HSE06 run on Si (silicon), Se(Si)-Pt(Si) complex, charge +1, spin 1/2, about C1 symmetry, nucleus: Si with 4 Si at 2.35 to 2.38 Å, 3.85 Å from the atom with the most spin (remark: sensitive to the k-mesh; rough, as it's sensitive to the k-mesh; the isotropic part lacks core polarization) finished: weakest principal silicon-29 hyperfine coupling = -28.9 MHz, intermediate-magnitude principal value of the ²⁹Si hyperfine tensor = -30.1 MHz, ²⁹Si HF tensor principal value A_ii (largest in magnitude) = -42.6 MHz
HSE06 run on 4H-silicon carbide, point defect Ag(Si), 4H polytype, charge -1, spin 1, on the hexagonal site of Si, about C3v symmetry, nucleus: Si with 4 C at 1.84 to 1.90 Å, 1.84 Å from the atom with the most spin, mean of 6 alike (remark: the isotropic part lacks core polarization) finished: weakest principal silicon-29 hyperfine coupling = 7.59 MHz, intermediate-magnitude principal value of the ²⁹Si hyperfine tensor = 8.48 MHz, ²⁹Si HF tensor principal value A_ii (largest in magnitude) = 8.70 MHz
HSE06 run on zinc-blende SiGe, point defect Hg(Si), an ordered alloy, charge 0, spin 1, about C3v symmetry, nucleus: Si with 4 Ge at 2.40 Å, 5.97 Å from the atom with the most spin, mean of 6 alike (remark: the ground state is unsure; the isotropic part lacks core polarization) finished: weakest principal silicon-29 hyperfine coupling = -1.68 MHz, intermediate-magnitude principal value of the ²⁹Si hyperfine tensor = -1.84 MHz, ²⁹Si HF tensor principal value A_ii (largest in magnitude) = -5.49 MHz
HSE06 run on sinoite (disilicon dinitride oxide), point defect Ni(Si), charge -2, spin 1, about C1 symmetry, nucleus: Si with 1 O at 1.57 Å and 3 N at 1.74 to 1.75 Å, 3.06 Å from the atom with the most spin (remark: the isotropic part lacks core polarization) finished: weakest principal silicon-29 hyperfine coupling = -7.21 MHz, intermediate-magnitude principal value of the ²⁹Si hyperfine tensor = -7.55 MHz, ²⁹Si HF tensor principal value A_ii (largest in magnitude) = -9.91 MHz